Calculated properties

Formula  Method  d(Pt)_min at the bottom of the step [angstrom]  Adatom Bader charge at the step's foot [e]  Magnitude of the Hirshfeld-partitioned spin moment at the step foot [μB]
single Ni atom adsorbed at the B step edge (triangular microfacet) of Pt(111)  PBEsol  2.38  0.35  0.62